| compound | system | functional | remark | d(Cl_ads–Al_surf), shortest [Å] | max. Ti-C bond length (adsorbate) [Å] | maximum C-C bond length within the adsorbate [Å] | max. Ti-Cl bond length (adsorbate) [Å] |
|---|---|---|---|---|---|---|---|
| TiCpCl3 adsorbed on Al-terminated Al3Ti(110) precovered with 17.1 H per nm² | 1.4 nm² cell | rev-vdW-DF2 | the layer rearranges into a higher form than its reference, and a lower one may exist; the search may have missed a lower arrangement of the layer | 2.31 | 2.39 | 1.43 | 2.56 |